Computed values

We ran PBEsol on CsCl-type HgLi and found that its ξ0 (clean limit) is 1214 nm, its λep⟨(ħω)²⟩ is 152 meV², its London penetration depth λL in the clean limit is 29 nm and its Allen–Dynes logarithmic average frequency is 8.0 meV.

When orthorhombic In3SbTe2 [Immm] is calculated with PBEsol, the ξ0 (clean limit) is 5914 nm, the λep⟨(ħω)²⟩ is 48 meV², the London penetration depth λL in the clean limit is 40 nm, the Allen–Dynes logarithmic average frequency is 9.6 meV and the Jd (clean limit) is 1 MA/cm².

We ran PBEsol on orthorhombic Ba-Tl compound BaTl3 [Cmcm] and found that its ξ0 (clean limit) is 298 nm, its λep⟨(ħω)²⟩ is 32 meV², its spread of SC gap Δ(k) over the FS is 18 %, its London penetration depth λL in the clean limit is 59 nm and its Allen–Dynes logarithmic average frequency is 5.6 meV.

When AcTc4Si2 [Cmmm] is calculated with PBEsol, the ξ0 (clean limit) is 60 nm, the λep⟨(ħω)²⟩ is 365 meV², the spread of SC gap Δ(k) over the FS is 68 %, the London penetration depth λL in the clean limit is 75 nm and the Allen–Dynes logarithmic average frequency is 20.3 meV.